{"formula": "HfB2", "sg": "P6/mmm", "case": "migration of the Cu interstitial", "xc": "r2SCAN", "remark": "not checked against measurements; may not be converged with the cell's size", "solution energy at the highest saddle (against bulk Cu) [eV]": 9.98}
{"formula": "Zr", "sg": "P63/mmc", "case": "migration of the Ru interstitial", "xc": "r2SCAN", "remark": "not checked against measurements", "solution energy at the highest saddle (against bulk Ru) [eV]": 0.98}